DFT results

CuHg2AlTe4 (Pmn21, No. 31) / DFT (LDA) / E_form: -0.21 eV atom⁻¹
CaAl2SiO6 (Cc, No. 9) / DFT-r2SCAN / E_form: -3.30 eV atom⁻¹ [expt.: CaAl2SiO6 (Ca-Al pyroxene, C2/c): formation enthalpy -3299 kJ/mol (298.15 K)]
PtSSe (I212121, No. 24) / DFT-PBEsol / E_form: 0.08 eV atom⁻¹
CaRhC (P42/mmc, No. 131) / RPA@r2SCAN / E_form: 0.00 eV atom⁻¹
La2AgGa (Fm-3m, No. 225) / PET-OMAD-S (machine-learned potential) / E_form: -0.49 eV atom⁻¹
MgLa3Fe (Pm-3m) / rSCAN / E_form: 0.08 eV atom⁻¹
Sc5Pt4Si (P4/mmm, No. 123) / MS-B86bl / E_form: -1.08 eV atom⁻¹
Cs2TlI3 (Immm) / DFT-r2SCAN / E_form: -1.54 eV atom⁻¹
CaSnSb2O8 (C2/m, No. 12) / SCAN (remark: doubtful: it includes the strain energy of another functional's geometry) / E_form: -1.97 eV atom⁻¹
V2Se3Te (P-6m2, No. 187) / SCAN+rVV10 (remark: doubtful: it includes the strain energy of another functional's geometry) / E_form: -0.67 eV atom⁻¹
quadruple perovskite SrCu3Sn4O12 / DFT-HSE06 (remark: doubtful: it includes the strain energy of another functional's geometry) / E_form: -1.57 eV atom⁻¹
TaMoWReSe8 (Pmm2) / HSE06+D3(BJ) / E_form: -0.64 eV atom⁻¹
InGaP2 (R3m, No. 160), ordered, space group R3m, 25% unlike pairs / DFT-r2SCAN / E_form: -0.40 eV atom⁻¹
WMoIr2Co4 (Amm2, No. 38) / mBEEF / E_form: -0.13 eV atom⁻¹
SrCd2F6 (C2/m) / DFT-r2SCAN / E_form: -3.00 eV atom⁻¹
ZrVF6 (I4/mmm) / rSCAN (remark: doubtful: it includes the strain energy of another functional's geometry) / E_form: -3.70 eV atom⁻¹